Q: What does hybrid DFT (HSE06) give for Ga1 In1 N4 Sc2 in Ima2?
A: The ΔE vs. Amm2 order is -13.56 meV atom⁻¹.

Q: What does MACE-MPA-0 (machine-learned potential) give for Co1 Ga1 Mg1 O4 in Imma?
A: The V/N is 10 Å3/atom.

Q: What does r2SCANh give for Ag1 Ga1 Hg2 Te4 in I-4?
A: The computed Eg^dir is 0.522 eV.

Q: What does DFT (PBEsol) give for Al3 Ni4 Ta1 in P4/mmm?
A: The softest optical mode frequency at q = 0 (negative if unstable) is 93.82 cm^-1.